Simulation summary

Formula  Space group  Case  Method  Remark  Result
SrPbCl6 (strontium lead chloride)  R-3, no. 148  -  r²SCAN  -  single-crystal elastic constant C33 55.79 GPa; single-crystal elastic constant C44 8.86 GPa; Poisson's ratio (Voigt–Reuss–Hill average) 0.265
SnSb4Se7  P-3m1  -  r²SCAN+rVV10  -  single-crystal elastic constant C33 42.50 GPa; single-crystal elastic constant C44 23.22 GPa; Poisson's ratio (Voigt–Reuss–Hill average) 0.245
intermetallic Sc3Pd2In4  P-6, no. 174  -  GGA-PBEsol  -  single-crystal elastic constant C33 116.8 GPa; single-crystal elastic constant C44 67.95 GPa; Poisson's ratio (Voigt–Reuss–Hill average) 0.270; polycrystalline longitudinal sound velocity 4.679 km s⁻¹; polycrystalline transverse sound velocity 2.626 km s⁻¹; θ_D from the mean sound velocity 321.2 K
ZrSn3SSe7  P3m1, no. 156  -  rVV10  -  single-crystal elastic constant C33 35.14 GPa; single-crystal elastic constant C44 8.97 GPa; Poisson's ratio (Voigt–Reuss–Hill average) 0.276
intermetallic Pt2Ag3  I4/mmm, no. 139  -  r²SCAN  -  single-crystal elastic constant C33 191.0 GPa; single-crystal elastic constant C44 55.77 GPa; Poisson's ratio (Voigt–Reuss–Hill average) 0.372; polycrystalline longitudinal sound velocity 3.848 km s⁻¹; polycrystalline transverse sound velocity 1.738 km s⁻¹; θ_D from the mean sound velocity 230.1 K
carbon disulfide  P4_2/mnm, no. 136  at 0.5 GPa  PBEsol+D3(BJ)  -  single-crystal elastic constant C33 17.12 GPa; single-crystal elastic constant C44 5.48 GPa; Poisson's ratio (Voigt–Reuss–Hill average) 0.379
magnesium germanium arsenide  I-42d, no. 122  at 0.5 GPa  GGA-PBEsol  -  single-crystal elastic constant C33 68.64 GPa; single-crystal elastic constant C44 36.35 GPa; Poisson's ratio (Voigt–Reuss–Hill average) 0.317; polycrystalline longitudinal sound velocity 4.688 km s⁻¹; polycrystalline transverse sound velocity 2.425 km s⁻¹; θ_D from the mean sound velocity 278.5 K
Ti4MoIr3  I4/mmm  on the lattice of Hf4MoIr3  GGA-PBEsol  -  single-crystal elastic constant C33 239.8 GPa; single-crystal elastic constant C44 51.00 GPa; Poisson's ratio (Voigt–Reuss–Hill average) 0.298; polycrystalline longitudinal sound velocity 4.142 km s⁻¹; polycrystalline transverse sound velocity 2.221 km s⁻¹; θ_D from the mean sound velocity 286.8 K
Cs2GeCl5Br  I4mm  -  GGA-PBEsol  -  single-crystal elastic constant C33 16.97 GPa; single-crystal elastic constant C44 7.72 GPa; Poisson's ratio (Voigt–Reuss–Hill average) 0.269; polycrystalline longitudinal sound velocity 2.359 km s⁻¹; polycrystalline transverse sound velocity 1.327 km s⁻¹; θ_D from the mean sound velocity 141.2 K
intermetallic TaPt6Sn  P4/mmm, no. 123  on the lattice of TaPt6Ga  HSE  -  single-crystal elastic constant C33 418.5 GPa; single-crystal elastic constant C44 114.0 GPa; Poisson's ratio (Voigt–Reuss–Hill average) 0.343; polycrystalline longitudinal sound velocity 4.739 km s⁻¹; polycrystalline transverse sound velocity 2.315 km s⁻¹; θ_D from the mean sound velocity 312.3 K
S7O6F30  R-3  -  rVV10  -  single-crystal elastic constant C33 44.99 GPa; single-crystal elastic constant C44 4.38 GPa; Poisson's ratio (Voigt–Reuss–Hill average) 0.263
Mg2Y3Ga  P-3m1  -  GGA-PBEsol  -  single-crystal elastic constant C33 116.0 GPa; single-crystal elastic constant C44 26.06 GPa; Poisson's ratio (Voigt–Reuss–Hill average) 0.259; polycrystalline longitudinal sound velocity 4.615 km s⁻¹; polycrystalline transverse sound velocity 2.633 km s⁻¹; θ_D from the mean sound velocity 299.5 K
Zr2PtNi3Si4 (zirconium platinum nickel silicide)  P-4m2, no. 115  -  GGA-PBEsol  -  single-crystal elastic constant C33 277.4 GPa; single-crystal elastic constant C44 94.09 GPa; Poisson's ratio (Voigt–Reuss–Hill average) 0.327; polycrystalline longitudinal sound velocity 6.066 km s⁻¹; polycrystalline transverse sound velocity 3.075 km s⁻¹; θ_D from the mean sound velocity 426.2 K
CaInSbSe  R3m, no. 160  -  GGA-PBEsol  -  single-crystal elastic constant C33 48.31 GPa; single-crystal elastic constant C44 1.36 GPa; Poisson's ratio (Voigt–Reuss–Hill average) 0.427
Sb6TeO12  R-3  -  r²SCAN  -  single-crystal elastic constant C33 101.6 GPa; single-crystal elastic constant C44 11.28 GPa; Poisson's ratio (Voigt–Reuss–Hill average) 0.283; polycrystalline longitudinal sound velocity 2.587 km s⁻¹; polycrystalline transverse sound velocity 1.423 km s⁻¹; θ_D from the mean sound velocity 184.6 K
D1a MoNi4  -  -  GGA-PBEsol  -  single-crystal elastic constant C33 339.4 GPa; single-crystal elastic constant C44 147.9 GPa; Poisson's ratio (Voigt–Reuss–Hill average) 0.320; polycrystalline longitudinal sound velocity 6.323 km s⁻¹; polycrystalline transverse sound velocity 3.250 km s⁻¹; θ_D from the mean sound velocity 484.0 K
Ta4InC2As  P-6m2, no. 187  -  GGA-PBEsol  -  single-crystal elastic constant C33 328.6 GPa; single-crystal elastic constant C44 149.1 GPa; Poisson's ratio (Voigt–Reuss–Hill average) 0.262; polycrystalline longitudinal sound velocity 5.237 km s⁻¹; polycrystalline transverse sound velocity 2.976 km s⁻¹; θ_D from the mean sound velocity 402.6 K
intermetallic Ta2Nb3Ti2  R-3m, no. 166  -  rVV10  -  single-crystal elastic constant C33 205.6 GPa; single-crystal elastic constant C44 30.93 GPa; Poisson's ratio (Voigt–Reuss–Hill average) 0.404; polycrystalline longitudinal sound velocity 4.567 km s⁻¹; polycrystalline transverse sound velocity 1.831 km s⁻¹; θ_D from the mean sound velocity 235.1 K
Rb5AgO2Te  P4/mmm, no. 123  on the lattice of Cs5AgO2Te  r²SCAN  -  single-crystal elastic constant C33 25.22 GPa; single-crystal elastic constant C44 6.08 GPa; Poisson's ratio (Voigt–Reuss–Hill average) 0.224; polycrystalline longitudinal sound velocity 2.467 km s⁻¹; polycrystalline transverse sound velocity 1.472 km s⁻¹; θ_D from the mean sound velocity 142.4 K
Nb3AlN2 (niobium aluminum nitride)  P6_3/mmc, no. 194  -  HSEsol  -  single-crystal elastic constant C33 382.9 GPa; single-crystal elastic constant C44 149.1 GPa; Poisson's ratio (Voigt–Reuss–Hill average) 0.296; polycrystalline longitudinal sound velocity 7.315 km s⁻¹; polycrystalline transverse sound velocity 3.939 km s⁻¹; θ_D from the mean sound velocity 560.8 K
CrTi3C2N2  P3m1, no. 156  -  r²SCAN  -  single-crystal elastic constant C33 606.7 GPa; single-crystal elastic constant C44 90.95 GPa; Poisson's ratio (Voigt–Reuss–Hill average) 0.289; polycrystalline longitudinal sound velocity 9.158 km s⁻¹; polycrystalline transverse sound velocity 4.987 km s⁻¹; θ_D from the mean sound velocity 777.0 K
Sc2Ag2Cu2CdIn  P-4m2, no. 115  -  r²SCAN  -  single-crystal elastic constant C33 118.4 GPa; single-crystal elastic constant C44 61.40 GPa; Poisson's ratio (Voigt–Reuss–Hill average) 0.343; polycrystalline longitudinal sound velocity 4.321 km s⁻¹
intermetallic Zr5IrGa2  I4/mmm, no. 139  -  GGA-PBEsol  -  single-crystal elastic constant C33 152.3 GPa; single-crystal elastic constant C44 62.37 GPa; Poisson's ratio (Voigt–Reuss–Hill average) 0.338; polycrystalline longitudinal sound velocity 4.687 km s⁻¹; polycrystalline transverse sound velocity 2.320 km s⁻¹; θ_D from the mean sound velocity 292.7 K
Y2MnPt3Si4 (yttrium manganese platinum silicide)  P-4m2, no. 115  -  r²SCAN  -  single-crystal elastic constant C33 243.7 GPa; single-crystal elastic constant C44 74.01 GPa; Poisson's ratio (Voigt–Reuss–Hill average) 0.316; polycrystalline longitudinal sound velocity 5.292 km s⁻¹; polycrystalline transverse sound velocity 2.744 km s⁻¹; θ_D from the mean sound velocity 358.0 K
Ca2Ir4ZnSn3  P-4m2  -  r²SCAN  -  single-crystal elastic constant C33 176.9 GPa; single-crystal elastic constant C44 26.22 GPa; Poisson's ratio (Voigt–Reuss–Hill average) 0.392; polycrystalline longitudinal sound velocity 3.941 km s⁻¹; polycrystalline transverse sound velocity 1.659 km s⁻¹; θ_D from the mean sound velocity 203.8 K
Nb3WAl2C2 (niobium tungsten aluminum carbide)  P3m1, no. 156  -  r²SCAN  -  single-crystal elastic constant C33 317.3 GPa; single-crystal elastic constant C44 154.6 GPa; Poisson's ratio (Voigt–Reuss–Hill average) 0.236; polycrystalline longitudinal sound velocity 6.752 km s⁻¹; polycrystalline transverse sound velocity 3.970 km s⁻¹; θ_D from the mean sound velocity 541.1 K
ordered Ca3Sn0.5Si0.5O  P4/mmm, no. 123  -  r²SCAN  -  single-crystal elastic constant C33 130.9 GPa; single-crystal elastic constant C44 54.22 GPa; Poisson's ratio (Voigt–Reuss–Hill average) 0.173; polycrystalline longitudinal sound velocity 6.440 km s⁻¹; polycrystalline transverse sound velocity 4.050 km s⁻¹; θ_D from the mean sound velocity 476.1 K
CoNiPd2  P-6m2  -  r²SCAN  -  single-crystal elastic constant C33 318.9 GPa; single-crystal elastic constant C44 53.95 GPa; maximum site-projected spin moment 2.135 Bohr magnetons; Poisson's ratio (Voigt–Reuss–Hill average) 0.343; polycrystalline longitudinal sound velocity 5.128 km s⁻¹; polycrystalline transverse sound velocity 2.507 km s⁻¹
Cs2CuAuC4 (cesium copper gold carbide)  P4/mmm, no. 123  -  BEEF-vdW  -  single-crystal elastic constant C33 259.1 GPa; single-crystal elastic constant C44 1.22 GPa; Poisson's ratio (Voigt–Reuss–Hill average) 0.296
intermetallic Sr4CaCd  P4/mmm, no. 123  -  HSEsol  -  single-crystal elastic constant C33 17.69 GPa; single-crystal elastic constant C44 12.13 GPa; Poisson's ratio (Voigt–Reuss–Hill average) 0.281; polycrystalline longitudinal sound velocity 2.918 km s⁻¹; polycrystalline transverse sound velocity 1.609 km s⁻¹; θ_D from the mean sound velocity 150.2 K
intermetallic Co2NiSn  P4/mmm, no. 123  -  r²SCAN  doubtful: it relaxed to a cell whose proportions differ from the given one's by over 8%  single-crystal elastic constant C33 218.4 GPa; single-crystal elastic constant C44 78.79 GPa; maximum site-projected spin moment 1.696 Bohr magnetons
intermetallic IrCuNi2Al4  R-3m, no. 166  -  GGA-PBEsol  -  single-crystal elastic constant C33 344.7 GPa; single-crystal elastic constant C44 69.52 GPa; Poisson's ratio (Voigt–Reuss–Hill average) 0.299; polycrystalline longitudinal sound velocity 5.993 km s⁻¹; polycrystalline transverse sound velocity 3.209 km s⁻¹; θ_D from the mean sound velocity 460.0 K